F-43m TiPtGe(110) on R-3m RbErO2(10-14) by r²SCAN+rVV10 with HSE06 band edges (remark: 4f levels left out) → E<sub>v</sub>(film) - E<sub>v</sub>(substrate) 3.21 eV, E<sub>c</sub>(film) - E<sub>c</sub>(substrate) -0.38 eV